Calculated properties

r2SCAN meta-GGA gives SrMnS₃ (P6₃mc) a largest spin moment on one atom of 3.075 μB.
PBE+D3(BJ) gives titanium disulphide (P-3m1) (uniaxial strain ε = +2.4% along [1-100]) (remark: without LO-TO splitting) a top optical phonon of 372 cm⁻¹.
DFT-LDA predicts that CoCuAl (F-43m) (remark: doubtful) has a volume of 13 Å³ per atom.
DFT (PBEsol) predicts that LaMnZn₂ (P4/mmm) (-3% uniaxial deformation along [100], cell otherwise fixed) has a mean distance to the nearest neighbour of 2.718 Å, a shortest distance from La to its first shell of neighbours of 3.101 Å and a longest distance from La to its first shell of neighbours of 3.585 Å.
DFT (PBEsol) gives ZrSiO4 (P21/c) a mean distance from the Si site to its 6 nearest neighbours of 1.820 Å.
SCAN predicts that W₂TiVO₈ (Pmmm) (+3% biaxial strain parallel to (001)) (remark: doubtful) has a density of states within about 0.4 eV of the Fermi level of 0.658 states/eV per atom.
revTPSS predicts that MnFe₂ (P-3m1) has a density of states within about 0.2 eV of the Fermi level of 1.046 states/eV per atom, a mean Fermi velocity of 3.121 10⁵ m/s, a spin polarisation near the Fermi level of 51.84 % and a largest spin moment on one atom of 2.089 μB.
DFT (PBEsol) gives an isolated sheet of FeCoTe₂ (remark: doubtful) a work function of 4.0 eV.
DFT (PBE) predicts that Co₃NiSiSn (P3m1) (constrained to the Co₃NiSiGe lattice) has a density of states within about 0.2 eV of the Fermi level of 0.850 states/eV per atom.
DFT (PBE) gives GeSc₂SeTe₃ (Imm2) a density of 5.283 g/cm³, a mean distance to the nearest neighbour of 2.786 Å, a lattice constant a of 5.804 Å, a lattice constant b of 5.884 Å, a lattice constant c of 11.49 Å and a mean distance from the Sc site to its first shell of neighbours of 2.895 Å.
DFT (PBE) gives Si₃Ge₂Sn (P3m1) (uniaxial strain ε = +2.25% along [1-100]) a volume of 24 Å³ per atom.
WC predicts that Sr₂TiNbO₆ (P4/mmm) has a density of states within about 0.2 eV of the Fermi level of 0.197 states/eV per atom.
revPBE predicts that TaVCN (P4/mmm) has a density of states within about 0.2 eV of the Fermi level of 0.659 states/eV per atom, a mean Fermi velocity of 4.601 10⁵ m/s, a spin polarisation near the Fermi level of 31.83 % and a largest spin moment on one atom of 0.645 μB.
DFT-LDA gives zinc(II) chloride (R-3m) (constrained to the NiCl₂ lattice) a theoretical smallest direct gap of 4.257 eV.
DFT (PBEsol) gives rhombohedral BiFeO3 (R3c) (-2% uniaxial strain along [0001]) a mean transverse strain of 0.361 %.
r2SCAN meta-GGA gives an isolated sheet of BiSc₃SeTe₅ (remark: doubtful) an electron affinity of 4.1 eV.
DFT (PBE) predicts that BaCaLuAsO6 (P42/mmc) (+2% biaxial strain in the (001) plane) has a mean electron mass of 0.37 electron masses.
DFT (PBEsol) predicts that TaNbW2C2N2 (Pmm2) (+3% biaxial strain in the (001) plane) has a density of states within about 0.2 eV of the Fermi level of 0.093 states/eV per atom, an energy relative to the unstrained cell of 46.38 meV/atom and a mean in-plane stress, positive in tension of 22.83 GPa.
PET-MAD-S 1.6 (machine-learned potential) predicts that Pb₂SnHfO₆ (R3m) (uniaxial strain ε = -4.5% along [11-20]) has a volume of 14 Å³ per atom.
HSE06 hybrid DFT gives zinc-blende cadmium(II) telluride (uniaxial strain ε = -0.8% along [001]) a theoretical smallest direct gap of 1.442 eV. Experiment gives unstrained CdTe (sphalerite, F-43m) a band gap of 1.5 eV (at Γ).
r2SCAN meta-GGA gives cobalt ferrite (Fd-3m) a largest spin moment on one atom of 4.133 μB.
DFT-LDA predicts that Hg₃Sb₂ (Pn-3m) (constrained to the Cd₃Sb₂ lattice) (remark: doubtful) has a density of states within about 0.2 eV of the Fermi level of 0.415 states/eV per atom.
r2SCAN meta-GGA predicts that GeTiO₄ (P312) (+0.5% biaxial strain parallel to (0001)) has a strain normal to the (0001) plane of -0.164 %.
r2SCAN meta-GGA predicts that CoNiSi (F-43m) has a density of states within about 0.2 eV of the Fermi level of 1.152 states/eV per atom, a mean Fermi velocity of 2.649 10⁵ m/s, a spin polarisation near the Fermi level of -63.42 % and a largest spin moment on one atom of 1.724 μB.